Computed values

| formula | space group | system | theory | result |
|---|---|---|---|---|
| AgCu<sub>5</sub>Sn<sub>2</sub> | Pmm2, no. 25 | substitutional Sb on the Sn site (Sb<sub>Sn</sub>) (site 2 of 2), doped with 12.5% antimony | DFT-PBEsol | electronic density of states near the Fermi level (within about 0.4 eV) 0.247 states/eV per atom |
| Ta<sub>4</sub>NbC<sub>4</sub> | I4/m, no. 87 | substitutional S on the C site (S<sub>C</sub>), sublattice concentration 1/16 | DFT-PBEsol | electronic density of states near the Fermi level (within about 0.4 eV) 0.355 states/eV per atom |
| Au<sub>3</sub>Sn<sub>2</sub>Sb | - | (110) thin film, ~13 Å thick, indexed on the ordered crystal's axes, outermost Sn replaced by In | DFT-HSE06 | electron work function 4.18 eV |
| K2PdF3Br | Amm2 | (010) surface, 19.8 Å film | GAM | EA 3.95 eV |
| ScCo<sub>2</sub>In | P4/mmm, no. 123 | neutral Co vacancy (V<sub>Co</sub>), cell size N<sub>atoms</sub> = 32 | DFT-r2SCAN | mean radial displacement of the defect's first coordination shell (positive outward) 0.003 Å; largest host-atom relaxation distance 0.063 Å |
| Pt<sub>2</sub>Sn<sub>3</sub> | P6<sub>3</sub>/mmc, no. 194 | - | LDA (VWN) | electronic density of states near the Fermi level (within about 0.4 eV) 0.344 states/eV per atom |
| Ni<sub>2</sub>GeS<sub>4</sub> | Fd-3m, no. 227 | - | DFT-HSE06 | electronic density of states near the Fermi level (within about 0.4 eV) 0.566 states/eV per atom |
| Ba<sub>3</sub>Ga<sub>2</sub>Si<sub>2</sub> | Immm, no. 71 | neutral Si vacancy (V<sub>Si</sub>), cell size N<sub>atoms</sub> = 35 | DFT-r2SCAN | mean radial displacement of the defect's first coordination shell (positive outward) 0.041 Å; largest host-atom relaxation distance 0.100 Å |